Computed values

HSE06 on r2SCAN geometries run on non-crystalline In-Zn oxide of metal composition In:Zn = 5:1, O atom (bonded to 4 In; 3.01 Å from the defect) at an O vacancy holding two H (charge 0; as two H on metals; the missing O was bonded to 3 In; nearest metals In at 2.0 Å, In at 2.1 Å, In at 2.2 Å, In at 3.3 Å and Zn at 3.3 Å) (remark: such values missed their lab check; a learned potential made the glass) finished: nuclear quadrupole coupling constant C_Q of ¹⁷O = 1.92 MHz
LAK on r2SCAN geometries run on amorphous In-Ga oxide (In:Ga = 1:2), O atom (neighbours Ga at 1.85 Å (which has 4 O), Ga at 1.90 Å (5 O), In at 2.11 Å (5 O); 2.6 Å from the defect) at an O vacancy (charge +2; the missing O was bonded to 3 Ga; nearest metals Ga at 1.8 Å, Ga at 2.1 Å, Ga at 2.8 Å, In at 3.1 Å and Ga at 3.5 Å) (remark: such values missed their lab check; a learned potential made the glass) finished: nuclear quadrupole coupling constant C_Q of ¹⁷O = 5.57 MHz, ηQ = 0.13
r2SCAN meta-GGA run on non-crystalline Ga-Zn oxide of metal composition Ga:Zn = 2:1, O atom (bonded to 3 Ga; 2.63 Å from the defect) at an O vacancy (charge +2; the missing O was bonded to 2 Ga and 1 Zn; nearest metals Ga at 2.0 Å, Ga at 2.4 Å, Zn at 2.9 Å, Ga at 3.0 Å and Zn at 3.7 Å) (remark: such values missed their lab check; a learned potential made the glass; includes a lasting rearrangement of the glass) finished: nuclear quadrupole coupling constant C_Q of ¹⁷O = 5.97 MHz, ηQ = 0.83
r2SCAN meta-GGA run on non-crystalline Ga-Zn oxide of metal composition Ga:Zn = 1:1, O atom (bonded to 4 Zn; 2.91 Å from the defect) at an O vacancy (charge 0; the missing O was bonded to 1 Ga and 3 Zn; nearest metals Zn at 1.6 Å, Ga at 1.6 Å, Zn at 1.8 Å, Ga at 3.0 Å and Zn at 3.0 Å) (remark: such values missed their lab check; a learned potential made the glass) finished: nuclear quadrupole coupling constant C_Q of ¹⁷O = 3.11 MHz, ηQ = 0.52
LAK on r2SCAN geometries run on amorphous mixed oxide of indium, gallium and zinc in the atomic proportions 3:1:1, O atom (bonded to 2 In and 1 Ga; 3.31 Å from the defect) at an O vacancy with one H 2.2 Å away (charge -1; as H on metal; the missing O was bonded to 4 In; the metals nearest to the vacant site are In at 1.8 Å, In at 2.0 Å, In at 2.4 Å, In at 2.6 Å and In at 3.7 Å) (remark: such values missed their lab check; a learned potential made the glass; it may ionize in a larger cell; metals trap two of the electrons, and in HSE06 such forms are almost never as stable as charge +1) finished: nuclear quadrupole coupling constant C_Q of ¹⁷O = 4.15 MHz
r2SCAN meta-GGA run on non-crystalline Ga-Zn oxide of metal composition Ga:Zn = 5:1, O atom (bonded to 3 Ga; to 3 Ga and 1 Zn without the defect; 2.64 Å from the defect) at interstitial H (charge +1; as a hydroxyl; nearest metals Ga at 2.3 Å, Ga at 2.5 Å, Zn at 2.6 Å, Ga at 2.6 Å and Zn at 3.1 Å) (remark: such values missed their lab check; a learned potential made the glass) finished: nuclear quadrupole coupling constant C_Q of ¹⁷O = 3.69 MHz, ηQ = 0.61
r2SCAN meta-GGA run on non-crystalline In-Zn oxide of metal composition In:Zn = 1:2, O atom (of a hydroxyl; neighbours Zn at 2.02 Å (which has 4 O), In at 2.15 Å (6 O), In at 2.26 Å (6 O); H at 1.003 Å; 1.0 Å from the defect) at interstitial H (charge +1; as a hydroxyl; nearest metals Zn at 2.2 Å, Zn at 2.5 Å, In at 2.6 Å, In at 2.6 Å and In at 2.8 Å) (remark: such values missed their lab check; a learned potential made the glass) finished: nuclear quadrupole coupling constant C_Q of ¹⁷O = -4.20 MHz, ηQ = 0.40
LAK on r2SCAN geometries run on amorphous In-Ga-Zn oxide (In:Ga:Zn = 1:1:4), O atom (bonded to 1 In and 3 Zn at 1.91 to 2.16 Å), defect-free, quenched sample 5 (remark: such values missed their lab check; a learned potential made the glass) finished: nuclear quadrupole coupling constant C_Q of ¹⁷O = -2.88 MHz